ωB97M-V//ωB97X-D3(BJ) run on gas-phase ion-pair formation e⁻ + Zr(MeCp)Me(OMe) → Zr(MeCp)Me⁺ + OCH3⁻ + e⁻ (remark: not checked against measurements) finished: thermochemical reaction threshold ΔE(0 K) = 9.27 eV